Simulation summary

BAs (F-43m) (in shear on (001) along [110], other stresses relaxed) was studied in r2SCAN meta-GGA, where its length of the most stretched B–As bond at 27.6% shear strain equals 2.426 Å and its length of the most stretched B–As bond at 28% shear strain equals 2.443 Å.